Ca₃S₂Se in #187 by DFT-LDA → electron effective mass 0.59 m0